HSE06-D3(BJ)//r2SCAN+rVV10 run on clean Si0.75Ge0.25(001)-(2×1) surface, pseudomorphically strained to Si (−1.0% strain), reaction Si2H6(g) → Si2H5* + H* (dissociative adsorption) at the two atoms of one dimer (bare Ge and bare Ge), 2.36 nm² supercell (remark: not checked against measurements; one random arrangement of the alloy) finished: adsorption energy before reaction (negative if bound) = -0.75 eV, reaction energy (from the separated reactants to the product) = -2.07 eV
rev-vdW-DF2//r2SCAN+rVV10 run on H-saturated 4H-SiC(000-1) with single-bilayer steps, reaction H* + H* → H2(g) (recombinative desorption) at an atom of a step's edge and a top atom bonded to it (Si-H and C-H), 2.62 nm² supercell (remark: not checked against measurements) finished: reaction energy (to the separated products) = 2.76 eV, reaction energy (to the adsorbed products, before desorption) = 2.68 eV, desorption energy of the gaseous product = 0.08 eV
optB88-vdW//rev-vdW-DF2 run on reaction Ru(C2H5)Cp(CO)2* + O* → Ru(cyclo[CCHCHCHCH])(C2H5)(CO)2* + OH* on Ru(0001) precovered with 5.0 O per nm², supercell area of 1.59 nm² (remark: the same calculation in rev-vdW-DF2 missed its lab check on clean surfaces' barriers; the clean surface's cell may differ in width) finished: energy of the transition state less that on the clean surface, both relative to the gas = 0.89 eV
PBEsol run on polar o-phase Hf0.5Zr0.5O2 (Pca2_1) doped with Sc on 6.25% of cation sites, with 1.56% of the O sites vacant for charge compensation and a further 1.56% vacant uncompensated, stress-free, one Hf15Zr15Sc2O62 SQS, monodomain, 1 = long axis, 3 = polarization direction with fluorite as the nonpolar reference (remark: not checked against measurements) finished: piezoelectric constant d33 = -2.6 pm/V, piezoelectric constant d31 = -1.9 pm/V, piezoelectric constant d32 = -2.4 pm/V, piezoelectric constant d15 = -2.6 pm/V, piezoelectric constant d24 = 8.1 pm/V, piezoelectric constant d33,f of a clamped film (along c) = -3.99 pm/V
r2SCAN+rVV10//rev-vdW-DF2 run on the reaction CH2NH2* → CH2* + NH2* on Al/Ir-terminated IrAl(110) (remark: the same calculation in rev-vdW-DF2 missed its lab check) finished: activation barrier from the adsorbed reactant = 1.08 eV
harmonic transition-state theory on RPBE//rev-vdW-DF2 run on AlFI(ads) → AlI(ads) + F(ads) on RhAl(110) with mixed Al/Rh termination (remark: a pose with a barely broken bond is lower) finished: log10 of the forward rate constant in s⁻¹ (200 °C) = 4.0, log10 of the forward rate constant in s⁻¹ (300 °C) = 5.5, log10 of the forward rate constant in s⁻¹ (400 °C) = 6.5
DD-RSH-CAM run on diamond cubic Si, S_Si finished: transition level above valence band (+2/+1) = 0.40 eV, transition level below conduction band (+2/+1) = 0.69 eV, transition level above valence band (+1/0) = 0.75 eV, transition level below conduction band (+1/0) = 0.33 eV; vs measured: Si (Fd-3m): defect level below the conduction band = 613.6 meV (for S, double donor, substitutional, ionisation of S+), defect level below the conduction band = 0.11 eV (single crystal, for S, donor, neutral S center, infrared absorption), defect level below the conduction band = 0.61 eV (single crystal, for S, donor, singly ionized S center, infrared absorption)
r2SCAN+rVV10 run on cation-deficient wurtzite GaN with 4.17% of cation sites vacant to compensate Zr on 12.5% of cation sites, zero stress, one Ga40Zr6N48 SQS supercell, coherent switching path through the planar layered-hexagonal structure (remark: not checked against measurements) finished: switching barrier = 313.3 meV per formula unit, energy of the reversed state relative to the start, with the dopants left in place = 2.9 meV per formula unit, spontaneous polarization (half the charge switched along c) = 120.5 μC/cm²
PBE0-D3(BJ)//ωB97X-D3(BJ) run on gas-phase silylation Pt(CH3)2(cod) + SiH4 → Pt(SiH3)(CH3)(cod) + CH4, cod: 1,5-cyclooctadiene (remark: not checked against measurements) finished: transition-state enthalpy at 298 K (relative to the separated reactants, singlet path, step 1 of 2) = 51.2 kJ/mol
r2SCAN + SOC run on hexagonal BaGe3 (space group P6_3/mmc, no. 194), r2SCAN-optimized geometry finished: product ρλ of resistivity and mean free path (constant mean free path, along a) = 43.9 ×10⁻¹⁶ Ω m², product ρλ of resistivity and mean free path (constant mean free path, along c) = 8.12 ×10⁻¹⁶ Ω m², product ρλ of resistivity and mean free path (constant mean free path, from the conductivity's mean over directions) = 17.8 ×10⁻¹⁶ Ω m²
HSE06 ΔSCF on r2SCAN+rVV10 geometries run on gaseous iodoethane (EtI), C atom (bonded to 3 H and C), molecule in vacuo finished: core-level C 1s binding energy (from the vacuum level, calibrated to one measured line) = 291.10 eV, core-level C 1s binding-energy shift (relative to C bonded to 4 H in gaseous CH4) = 0.26 eV
r2SCAN+rVV10 run on single Ir atom on freestanding 1H-MoSe2 monolayer with two adjacent Se column vacancies (four Se atoms missing), at the relaxed adatom position finished: Bader charge of Ir = -0.39 e, Hirshfeld moment of Ir = 0.22 μB, net spin moment = 1 μB, shortest Ir-Mo distance = 2.37 Å, shortest Ir-Se distance = 2.53 Å